Task: estimate the DFT-HSE06 result for a V_O defect in the vicinity of the polar-face 4H-SiC/nitrided SiO2 interface (d = 2.3 Å into a-SiO2 from interface #2, 4H-SiC(000-1) (C face)/SiO2 (nitrided), site CN = 2 (to Si)) (remark: one site in one model; a metastable level; this method missed its lab check).
Answer: +1/0 trap level above the valence band edge of 4H-SiC 0.64 eV, thermodynamic charge-transition level ε(+1/0) below the conduction-band minimum of 4H-SiC 2.49 eV, (+1/0) charge transition level above the a-SiO2 VBM 2.93 eV and (+1/0) charge transition level below the CBM of amorphous SiO2 4.54 eV